Sc2SiI2 (space group R-3m)
functional: r2SCAN+D4
calculated density: 4.36 g/cm^3
E_hull (compound itself excluded from the hull): 18 meV per atom

sulvanite-type VCu3Te4
functional: strained cells' stresses (r2SCAN+rVV10)
P-wave modulus (AMSET input): 65 GPa